Within LDA, open-framework silicon (Si24) (-0.8% [010] uniaxial strain) is found to have a strain energy per atom of 0.770 meV/atom and a uniaxial stress (tension positive) of -1.456 GPa.
Within GFN1-xTB (tight binding), In₅N₄P (space group R3m, no. 160) (-0.75% [0001] uniaxial strain) is found to have a strain energy per atom of 0.237 meV/atom and a uniaxial stress (tension positive) of -0.643 GPa.
Within HISS, Hf₂GaN (space group P6₃/mmc, no. 194) (+1.5% uniaxial deformation along [1-100], cell otherwise fixed) is found to have a strain energy per atom of 3.528 meV/atom and a uniaxial stress (tension positive) of 4.813 GPa.
Within PBEsol, Ga₄CO₄ (space group I-4, no. 82) (+1.5% uniaxial deformation along [110], cell otherwise fixed) is found to have a strain energy per atom of 1.682 meV/atom and a uniaxial stress (tension positive) of 2.757 GPa.
2H-SnS2 (space group P-3m1) (-1.6% biaxial strain in the (10-10) plane) was studied in r²SCAN+D3(BJ), where its strain energy per atom equals 3.306 meV/atom and its direction-averaged in-plane stress σ_ip (positive for tension) equals -1.496 GPa.
Within r²SCAN, half-Heusler YPdSb (biaxially strained by -2.4% in the (001) plane) is found to have a strain energy per atom of 14.64 meV/atom and a direction-averaged in-plane stress σ_ip (positive for tension) of -4.228 GPa.
Within PBEsol, zinc(II) oxide (ZnO) (biaxially strained by -3% in the (10-10) plane) is found to have a strain energy per atom of 11.85 meV/atom and a direction-averaged in-plane stress σ_ip (positive for tension) of -5.258 GPa.
Within PBEsol, Al2BP3 (space group P3m1) (-0.5% biaxial strain in the (0001) plane) is found to have a strain energy per atom of 0.547 meV/atom and a direction-averaged in-plane stress σ_ip (positive for tension) of -0.994 GPa.
Within PBEsol, Ag₂CdGeTe₂Se₂ (space group C2, no. 5) (biaxially strained by +0.75% in the (100) plane) is found to have a strain energy per atom of 0.398 meV/atom and a direction-averaged in-plane stress σ_ip (positive for tension) of 0.298 GPa.
r-BN (space group R3m) (-2% uniaxial strain along [11-20]) was studied in GFN1-xTB (tight binding), where its strain energy per atom equals 9.198 meV/atom and its uniaxial stress (tension positive) equals -16.07 GPa.
CuAgAl₂C₂O₂Cl₈ (space group P1, no. 1) (+0.75% [010] uniaxial strain) was studied in rVV10, where its strain energy per atom equals 0.114 meV/atom and its uniaxial stress (tension positive) equals 0.200 GPa.
tetragonal KN3 (space group I4/mcm) (-2% uniaxial strain along [100]) was studied in MS1, where its strain energy per atom equals 1.115 meV/atom and its uniaxial stress (tension positive) equals -0.777 GPa.